Q: What does DFT-r2SCAN give for a neutral W-on-Mo antisite (site 4 of 4) in W5Mo7 [P2/m] (24-atom cell)?
A: The density of electronic states g(E) within roughly 0.4 eV on either side of the Fermi level is 0.522 states/eV per atom.

Task: estimate the OFR2 result for a neutral iron vacancy defect (next to 6 Fe and 2 Rh) in RhFe7 [Im-3m] (cell size N_atoms = 32).
Answer: density of electronic states g(E) within roughly 0.4 eV on either side of the Fermi level 0.807 states/eV per atom, DOS spin polarization near EF -21.40 %, net spin magnetization integrated over the cell 75.1 μ_B and highest spin moment of any atom 2.805 μ_B

Task: estimate the HISS result for a neutral copper vacancy defect (site 1 of 3) in Sn3GaCu4Sr2 [P-4m2] (cell size N_atoms = 30).
Answer: density of electronic states g(E) within roughly 0.4 eV on either side of the Fermi level 0.370 states/eV per atom

Q: What does vdW-DF2 give for Ga2CuMg6 [P-62m]?
A: The density of electronic states g(E) within roughly 0.4 eV on either side of the Fermi level is 0.376 states/eV per atom.

Task: estimate the mTASK result for Rb4PtAs2 [C2/m].
Answer: density of electronic states g(E) within roughly 0.4 eV on either side of the Fermi level 0.772 states/eV per atom

Task: estimate the DFT (LDA) result for a neutral sulfur vacancy defect (next to 3 Mo) in MoZrS2Te2 [P3m1] (cell size N_atoms = 24).
Answer: density of electronic states g(E) within roughly 0.4 eV on either side of the Fermi level 0.599 states/eV per atom

Task: estimate the SG4 result for Nb3ZrMg4N8 [R-3m].
Answer: density of electronic states g(E) within roughly 0.4 eV on either side of the Fermi level 0.279 states/eV per atom

Q: What does HISS give for a neutral oxygen vacancy defect (site 2 of 3) in La4Sb3O4 [C2] (cell size N_atoms = 33)?
A: The density of electronic states g(E) within roughly 0.4 eV on either side of the Fermi level is 0.176 states/eV per atom.